| compound | space group | functional | CBM effective mass [m_e] |
|---|---|---|---|
| Tl6SnBr8 | R-3 | r2SCAN+rVV10 | 0.83 |
| FeAs4 | C2/m | r²SCAN | 0.40 |
| SrIn2SnBr6 | R3 | r2SCAN+rVV10 | 1.20 |
| AlNSCl3 | P21/c | r2SCAN+rVV10 | 16.00 |
| Bi6ZnO4(AsO4)4 | P1 | r²SCAN | 1.20 |
| Na3Bi2NpS6 | C2/m | r²SCAN | 0.85 |
| KBiF6 | P4_2/mcm | r²SCAN | 1.50 |
| Sr2Ca2As2O | I4/mmm | r2SCAN+rVV10 | 0.28 |
| Bi6Ti3TeO18 | P1 | r²SCAN | 1.20 |
| YB3O6 | Ibam | r²SCAN | 1.10 |
| CaMn2SnO6 | R3 | r2SCAN+U | 2.00 |
| C30H24O4P2 | P-1 | r2SCAN+rVV10 | 15.00 |